GeSi₃C₃Sn (P3m1), 3 GPa by GGA-PBEsol -> volume 13.7 Å³/atom
SbGaN₂ (P3m1) by SevenNet-0 (machine-learned potential) -> volume 17.1 Å³/atom